We ran GGA-PBEsol on SrCaTeO5 (space group Cm) and found that its formation energy is -2.18 eV/atom.

When Ba2ZnMg (space group Imm2) is calculated with r2SCAN+SOC (remark: doubtful: it includes the strain energy of another functional's geometry), the formation energy is -0.08 eV/atom.

We ran SevenNet-l3i5 (machine-learned potential) on intermetallic Sc6Cu2ZnAg3 (space group I4mm) and found that its formation energy is -0.29 eV/atom.

We ran PET-OMat-S (machine-learned potential) on platinum gold antimonide (PtAuSb2) (space group P-3m1) and found that its formation energy is -0.27 eV/atom.